We ran transition-state theory on RPBE//r²SCAN+rVV10 on the etch step (*N)2(*NH)Si(OH) + H2O(g) → (*N)2Si(OH)2···*NH2 (H2O adding across the Si-N back bond (to *NH), with a neighbouring group of the surface as the proton's relay) on β-Si3N4(0001) with 6.0 OH and 6.0 NH per nm² (1.50 nm² cell) (remark: r2SCAN+rVV10 missed its lab check on barriers; the surface is metastable, as it has a lower form) and found that its log base 10 of the number of barrier crossings per second per open site from the gas at 25 °C and 1 Torr is -31.6, its log base 10 of the number of barrier crossings per second per open site from the gas at 250 °C and 1 Torr is -17.6, its log base 10 of the number of barrier crossings per second per open site from the gas at 600 °C and 1 Torr is -10.1 and its common logarithm of the rate coefficient in s⁻¹ for crossing the barrier from the adsorbed state at 25 °C is -23.9.

When the reaction Ge2H6(g) → GeH3* + GeH3* (dissociative adsorption) at the two atoms of one dimer (bare Ge and bare Ge) on otherwise Cl-covered Ge(001) with a (2×1) reconstruction (slab model with a 2.56 nm² lateral cell) is calculated with transition-state theory on r²SCAN+rVV10 (remark: this method missed its lab check on barriers; a lower path may exist), the decadic logarithm of the rate per available site in 1/s, from the gas phase over the barrier, at 1 Torr and 300 °C is -0.2, the decadic logarithm of the rate per available site in 1/s, from the gas phase over the barrier, at 1 Torr and 400 °C is 0.1, the decadic logarithm of the rate per available site in 1/s, from the gas phase over the barrier, at 1 Torr and 500 °C is 0.3, the log10 of the rate coefficient in s⁻¹ for crossing the barrier out of the adsorbed state at 300 °C is 3.9, the log10 of the rate coefficient in s⁻¹ for crossing the barrier out of the adsorbed state at 400 °C is 5.2 and the log10 of the rate coefficient in s⁻¹ for crossing the barrier out of the adsorbed state at 500 °C is 6.1.

We ran transition-state theory on ωB97M-V//r²SCAN+rVV10 with a CCSD(T) cluster correction on the reaction O-AlMe2* + H2O → O-AlMe(OH)* + CH4 (co-reactant's ligand exchange; following O-H* + AlMe3 → O-AlMe2* + CH4; the grafted Al is bonded to one O and one OH of the surface) on hydroxylated α-cristobalite SiO2(101) with 4.9 single silanols per nm² (slab model with a 1.63 nm² lateral cell) (remark: r2SCAN+rVV10 missed its lab check on barriers) and found that its decadic logarithm of the rate per available site in 1/s, from the gas phase over the barrier, at 1 Torr and 200 °C is 1.2, its decadic logarithm of the rate per available site in 1/s, from the gas phase over the barrier, at 1 Torr and 300 °C is 1.3, its decadic logarithm of the rate per available site in 1/s, from the gas phase over the barrier, at 1 Torr and 400 °C is 1.4, its log10 of the rate coefficient in s⁻¹ for crossing the barrier out of the adsorbed state at 100 °C is -0.3, its log10 of the rate coefficient in s⁻¹ for crossing the barrier out of the adsorbed state at 200 °C is 2.2 and its log10 of the rate coefficient in s⁻¹ for crossing the barrier out of the adsorbed state at 300 °C is 3.8.

We ran transition-state theory on rev-vdW-DF2//r²SCAN+rVV10 on the reaction N-H* + AlMe3 → N-AlMe2* + CH4 (first ligand exchange) on 2×1-reconstructed silicon (100) surface with each dimer capped by one NH2 and one H, every NH2 at the same end along the row (simulation box cross-sectional area: 1.18 nm2) (remark: r2SCAN+rVV10 missed its lab check on barriers) and found that its decadic logarithm of the rate of passage over the barrier (s⁻¹ per empty site) starting from gas at 1 Torr and 200 °C is 1.9, its decadic logarithm of the rate of passage over the barrier (s⁻¹ per empty site) starting from gas at 1 Torr and 300 °C is 1.4, its decadic logarithm of the rate of passage over the barrier (s⁻¹ per empty site) starting from gas at 1 Torr and 400 °C is 1.1, its common logarithm of the rate coefficient in s⁻¹ for reaction from the adsorbed state at T = 100 °C is 0.3, its common logarithm of the rate coefficient in s⁻¹ for reaction from the adsorbed state at T = 200 °C is 2.9 and its common logarithm of the rate coefficient in s⁻¹ for reaction from the adsorbed state at T = 300 °C is 4.6.

When the reaction Al(CH3)3(g) + H* → Al(CH3)2* + CH4(g) (exchange with a surface group; the molecule's C atom bonds to the surface group's H atom, and the rest of the molecule stays on the surface) at a surface N adatom on H-covered AlN(0001)-2×2 with N adatoms (1.00 nm² cell) is calculated with transition-state theory on rev-vdW-DF2//r²SCAN+rVV10 (remark: not checked against measurements), the decadic logarithm of the rate per available site in 1/s, from the gas phase over the barrier, at 1 Torr and 1100 °C is -0.4, the decadic logarithm of the rate per available site in 1/s, from the gas phase over the barrier, at 1 Torr and 1350 °C is -0.3, the decadic logarithm of the rate per available site in 1/s, from the gas phase over the barrier, at 1 Torr and 1600 °C is -0.3, the log10 k_int (k_int in s⁻¹, from an intermediate) at 1100 °C is 7.8, the log10 k_int (k_int in s⁻¹, from an intermediate) at 1350 °C is 8.5 and the log10 k_int (k_int in s⁻¹, from an intermediate) at 1600 °C is 9.1.

We ran transition-state theory on RPBE//r²SCAN+rVV10 on the reaction GaCl3(g) + H* → GaCl2* + HCl(g) (exchange with a surface group; the molecule's Cl atom bonds to the surface group's H atom, and the rest of the molecule stays on the surface) at a surface N adatom on GaN(0001)-(2×2):H with N adatoms (slab model with a 1.05 nm² lateral cell) (remark: not checked against measurements; the products lie above the transition state; the saddle may be that of another motion) and found that its decadic logarithm of the rate per available site in 1/s, from the gas phase over the barrier, at 1 Torr and 1100 °C is -1.2, its log10 of the rate coefficient in s⁻¹ for crossing the barrier out of the adsorbed state at 700 °C is -0.1, its log10 of the rate coefficient in s⁻¹ for crossing the barrier out of the adsorbed state at 900 °C is 2.4 and its log10 of the rate coefficient in s⁻¹ for crossing the barrier out of the adsorbed state at 1100 °C is 4.1.

We ran transition-state theory on ωB97M-V//r²SCAN+rVV10 with a CCSD(T) cluster correction on the reaction Si-H* + GaMe3 → Si-GaMe2* + CH4 (ligand exchange on a hydrogen-ended surface) on Si0.5Ge0.5(100)-(2×1), with one H on each dimer atom (1.22 nm² cell) (remark: not checked against measurements; one random arrangement of the alloy) and found that its decadic logarithm of the rate per available site in 1/s, from the gas phase over the barrier, at 1 Torr and 100 °C is -11.2, its decadic logarithm of the rate per available site in 1/s, from the gas phase over the barrier, at 1 Torr and 200 °C is -8.8, its decadic logarithm of the rate per available site in 1/s, from the gas phase over the barrier, at 1 Torr and 300 °C is -7.3, its decadic logarithm of the rate per available site in 1/s, from the gas phase over the barrier, at 1 Torr and 400 °C is -6.1, its log10 of the rate coefficient in s⁻¹ for crossing the barrier out of the adsorbed state at 100 °C is -5.5 and its log10 of the rate coefficient in s⁻¹ for crossing the barrier out of the adsorbed state at 200 °C is -1.7.

When the etch step HF(g) → F (on 3 Re) + H (on 3 Re) (HF breaking its H-F bond) on (0001)-oriented rhenium with a clean surface (periodic surface cell, 1.05 nm² in area) is calculated with transition-state theory on r²SCAN+rVV10 (remark: not checked against measurements), the log10 of the rate in s⁻¹ at which a free site reacts over the barrier with the gas at 1 Torr, 250 °C is 4.9, the log10 of the rate in s⁻¹ at which a free site reacts over the barrier with the gas at 1 Torr, 600 °C is 4.3, the log10 of the unimolecular rate constant in s⁻¹ at 25 °C, adsorbed state to transition state is 10.0, the log10 of the unimolecular rate constant in s⁻¹ at 250 °C, adsorbed state to transition state is 10.9 and the log10 of the unimolecular rate constant in s⁻¹ at 600 °C, adsorbed state to transition state is 11.3.